First-principles data

formula; symmetry; system; method; remark; extrinsic diffusion activation energy (fixed vacancy concentration) [eV]
Mo3Al; Pm-3n; Li migration by the vacancy mechanism, on Mo's site, paired with a vacancy of Mo; RPBE on r2SCAN geometries; "the same calculation in r2SCAN missed its lab check; an upper bound"; 2.47
MoP; P-6m2; vacancy-mediated migration of Cd, on Mo's site, paired with a vacancy of Mo; RPBE on r2SCAN geometries; "the same calculation in r2SCAN missed its lab check; a structure wasn't relaxed in its final electronic state; a saddle isn't fully relaxed"; 3.44
Ta2AlC; P63/mmc; vacancy-mediated migration of Zr, starting from Zr on Al's site and a vacancy of Al, whose lowest pair has Zr moved to Ta's site; optB86b-vdW on r2SCAN geometries; the same calculation in r2SCAN missed its lab check; 1.05
ZrN; Fm-3m; vacancy-mediated migration of Os, on N's site, paired with a vacancy of N; RPBE on r2SCAN geometries; the same calculation in r2SCAN missed its lab check; 2.89
Pd2Si; P-62m; vacancy-mediated migration of Os, on Pd's site, paired with a vacancy of Pd; RPBE on r2SCAN geometries; the same calculation in r2SCAN missed its lab check; 1.30
ScAl; Pm-3m; vacancy-mediated migration of Ag, on Al's site, paired with a vacancy of Al; RPBE on r2SCAN geometries; "the same calculation in r2SCAN missed its lab check; the whole cell distorts, so it may depend on the cell's size; an upper bound"; 2.40
OsAl; Pm-3m; vacancy-mediated migration of vanadium, starting from V on Os's site and a vacancy of Os, whose lowest pair has V moved to Al's site; optB86b-vdW on r2SCAN geometries; "the same calculation in r2SCAN missed its lab check; an upper bound"; 2.24
MoC; P-6m2; vacancy-mediated migration of Hf, on Mo's site, paired with a vacancy of Mo; PBEsol on r2SCAN geometries; the same calculation in r2SCAN missed its lab check; 2.74
RhAl; Pm-3m; vacancy-mediated migration of Sn, starting from Sn on Rh's site and a vacancy of Rh, whose lowest pair has Sn moved to Al's site; DFT-r2SCAN; "this method missed its lab check; may not be converged with the cell's size; an upper bound"; 3.11
TaN; P-62m; vacancy-mediated migration of Si, on Ta's site, paired with a vacancy of Ta; DFT-r2SCAN; "this method missed its lab check; may not be converged with the cell's size"; 4.22
IrO2; P42/mnm; vacancy-mediated migration of Sn, on Ir's site, paired with a vacancy of Ir; PBEsol on r2SCAN geometries; "the same calculation in r2SCAN missed its lab check; a structure wasn't relaxed in its final electronic state"; 4.69
Ti2CN; I41/amd; vanadium–vacancy pair moving on the Ti sublattice, an ordered alloy; PBEsol on r2SCAN geometries; the same calculation in r2SCAN missed its lab check; 4.27
Mo2C; Pbcn; vacancy-mediated migration of Li, on Mo's site, paired with a vacancy of Mo, axes a < c < b; RPBE on r2SCAN geometries; the same calculation in r2SCAN missed its lab check; 2.53
Mo3Si; Pm-3n; vacancy-mediated migration of Zn, on Mo's site, paired with a vacancy of Mo; PBEsol on r2SCAN geometries; "the same calculation in r2SCAN missed its lab check; an upper bound"; 1.83
TiSi2; Cmcm; vacancy-mediated migration of Pd, on Si's site, paired with a vacancy of Si, axes a < c < b; optB86b-vdW on r2SCAN geometries; the same calculation in r2SCAN missed its lab check; 1.24
WC; P-6m2; vacancy-mediated migration of Y, on W's site, paired with a vacancy of W; DFT-r2SCAN; "this method missed its lab check; may not be converged with the cell's size"; 2.79
Ni2Al3; P-3m1; vacancy-mediated migration of Zr, on Al's site, paired with a vacancy of Al; RPBE on r2SCAN geometries; "the same calculation in r2SCAN missed its lab check; an upper bound"; 0.52
TaC; Fm-3m; Be migration by the vacancy mechanism, on Ta's site, paired with a vacancy of Ta; RPBE on r2SCAN geometries; "the same calculation in r2SCAN missed its lab check; the lowest pair isn't fully relaxed"; 4.05
V2AlC; P63/mmc; vacancy-mediated migration of Bi, on Al's site, paired with a vacancy of Al; PBEsol on r2SCAN geometries; "the same calculation in r2SCAN missed its lab check; may not be converged with the cell's size"; 0.26
RuTi; Pm-3m; In migration by the vacancy mechanism, on Ru's site, paired with a vacancy of Ru; DFT-r2SCAN; "this method missed its lab check; a structure wasn't relaxed in its final electronic state; an upper bound"; 4.12